formula & case & theory & remark & ⁷¹Ga C_Q [MHz] & electric field gradient asymmetry parameter \\
\hline
a-InGaZnO$_{4}$ model prepared by cooling at 270 K/ps & Ga atom (neighbours O at 1.81, 1.82, 1.82 and 1.92 Å; nearest metal Zn at 2.89 Å; 2.36 Å from the defect) at interstitial H (charge +1; as a hydroxyl; nearest metals Ga at 2.4 Å, Zn at 2.6 Å, Ga at 2.6 Å, In at 2.7 Å and In at 2.7 Å) & r2SCAN & such values missed their lab check; a learned potential made the glass & 25.6 & 0.48 \\